Computed values

Within RPBE ΔSCF on r2SCAN+rVV10 geometries, a surface Co atom (bonded to 7 Si, and to P of the adsorbate; 2.0 Å below the adsorbate-free surface's top heavy atom) beside reacted PCl3 (split into P (on Co and Si), 2 × Cl (on Si) and Cl (on Co and Si)) on bare CoSi₂(111) slab whose topmost trilayer is Si–Co–Si (θ = 0.91 nm⁻²) (remark: its lab check passed, but had no case like this; other products may be lower) is found to have a Co 2p3/2 binding energy shift relative to the substrate peak of -0.08 eV.

Within PBEsol ΔSCF on r2SCAN+rVV10 geometries, a surface Co atom (bonded to 9 Co, and to O of the adsorbate; 0.1 Å above the adsorbate-free surface's top heavy atom) beside intact adsorbed H2O2 on bare Co(0001) slab (θ = 1.19 nm⁻²) (remark: at best metastable, as a reacted form is lower; about the mean of a spin-split line) is found to have a Co 2p3/2 binding energy shift relative to the substrate peak of -0.11 eV.